With harmonic transition-state theory on r2SCAN+rVV10//rev-vdW-DF2, we obtain for the reaction Mo(C6H6)2* → Mo(cyclo[CCHCHCHCHCH])(C6H6)* + H* on Mo(110) precovered with 1.1 C6H6 per nm² (1.75 nm² cell) (remark: the same calculation in rev-vdW-DF2 missed its lab check on clean surfaces' barriers; any barrier to entering the layer is left out; may be too fast, as any rise to the separated fragments isn't counted) a log₁₀ of the reaction probability per gas-surface collision at 300 °C, without blocking by the layer of 0.0.